{"formula": "amorphous HfO2 with 6.7 OH/nm²", "case": "reaction [C6H6N]* + GaMe3 → Me* + [C6H6N]GaMe2 (GaMe3 = trimethylgallium) at a full inhibitor layer of aniline (bound by aniline + OH* → C6H6N* + H2O; 4.2 per nm²), 1.19 nm² supercell, gas pressure 10 Pa", "xc": "transition-state theory on r²SCAN+rVV10", "remark": "not checked against measurements; from a constrained structure, not a true saddle; one patch of a glass that a learned potential made; with estimated vibrations", "log10 of the prefactor of the reaction from the adsorbed state in s⁻¹ (250 °C)": 8.0, "log10 of the rate constant of the reaction from the adsorbed state in s⁻¹ (250 °C)": -8.3}
{"formula": "W(110) (clean surface)", "case": "MoCl5 adsorbed on a full inhibitor layer of benzoic acid (bound by PhCOOH → C7H5O2* + ½ H2; 2.0 per nm²), 1.48 nm² supercell", "xc": "optB88-vdW//r²SCAN+rVV10", "remark": "not checked against measurements; the inhibitors move aside, over an unknown barrier", "molecular adsorption energy (negative if bound) [eV]": -1.63}
{"formula": "Cu(111) (clean surface)", "case": "triisobutylaluminium adsorbed on a full inhibitor layer of aniline (bound by aniline → C6H6N* + ½ H2; 5.4 per nm²), 1.48 nm² supercell, gas pressure 10 Pa", "xc": "transition-state theory on rev-vdW-DF2//r²SCAN+rVV10", "remark": "not checked against measurements; with estimated vibrations", "log10 of the equilibrium fractional coverage by the intact molecule, ignoring reactions (250 °C)": -10.3}
{"formula": "clean TiN(100) surface", "case": "reaction MoCl5 → MoCl4* + Cl* at a full inhibitor layer of iodoethane (bound by EtI → C2H5* + I*; 1.7 per nm²), less one molecule per cell,, 1.78 nm² supercell", "xc": "optB88-vdW//r²SCAN+rVV10", "remark": "not checked against measurements; its electronic state is in doubt; the inhibitors move aside, over an unknown barrier", "reaction energy (from the separated reactants to the adsorbed products) [eV]": -5.89}
{"formula": "amorphous Si3N4 with 4.3 NH2 and 4.3 NH per 100 Å² of surface", "case": "reaction Ru(tmm)(CO)3 → Ru(tmm)(CO)2* + CO (Ru(tmm)(CO)3 = tricarbonyl(trimethylenemethane)ruthenium) at a full inhibitor layer of octylphosphonic acid (bound by OctPO3H2 + NH2* → PC8H18O3* + NH3; 4.3 per nm²), less one molecule per cell,, 1.16 nm² supercell", "xc": "ωB97M-V//r²SCAN+rVV10", "remark": "not checked against measurements; a lower path may exist; a structure isn't fully relaxed; energies may be too low, as the slab itself rearranged; from a constrained structure, not a true saddle; its edge-sharing tetrahedra may be unusually reactive; one patch of a glass that a learned potential made; the reference layer relaxed to a lower form; the slab has a lower form", "transition-state energy (relative to the separated reactants) [eV]": 5.78, "activation barrier (from the adsorbed state) [eV]": 6.56, "shift of the transition-state energy by the inhibitor (inhibited less uninhibited surface, each at its best site) [eV]": 4.93}
{"formula": "amorphous SiO2 with 4.1 OH/nm²", "case": "HfCl4 adsorbed on a full inhibitor layer of (dimethylamino)dimethyl(octyl)silane (bound by SiMe2(nOct)(NMe2) + H* → SiC10H23* + C2H7N; 2.8 per nm²), less one molecule per cell,, 1.45 nm² supercell", "xc": "optB88-vdW//r²SCAN+rVV10", "remark": "not checked against measurements; one patch of a glass that a learned potential made; the reference layer relaxed to a lower form; the slab has a lower form", "molecular adsorption energy (negative if bound) [eV]": -0.95}
{"formula": "Ru(0001) (clean surface)", "case": "reaction Ru(EtCp)2 → C14H17Ru* + H* (by C-H scission; Ru(EtCp)2 = bis(ethylcyclopentadienyl)ruthenium) at a full inhibitor layer of (diethylamino)trimethylsilane (bound by SiMe3(NEt2) → SiC7H18N* + ½ H2; 1.9 per nm²), less one molecule per cell,, 1.57 nm² supercell, gas pressure 10 Pa", "xc": "transition-state theory on rev-vdW-DF2//r²SCAN+rVV10", "remark": "not checked against measurements; an unconfirmed saddle; assumes that the H is carried off; the inhibitors move aside, over an unknown barrier; with estimated vibrations", "log10 of the net rate per site in s⁻¹, ignoring competing reactions (150 °C)": 3.4, "log10 of the net rate per site in s⁻¹, ignoring competing reactions (250 °C)": 4.1, "log10 of the net rate per site in s⁻¹, ignoring competing reactions (350 °C)": 4.1}
{"formula": "bare NiAl(110)", "case": "reaction Ru(tmm)(CO)3 → C7H5O3Ru* + H* (by C-H scission; Ru(tmm)(CO)3 = tricarbonyl(trimethylenemethane)ruthenium), 0.92 nm² cell", "xc": "r²SCAN+rVV10", "remark": "this method missed its lab check on barriers; a higher saddle may lie on the way; the adsorbed molecule has a nearly broken bond", "activation barrier (from the adsorbed state) [eV]": 0.83}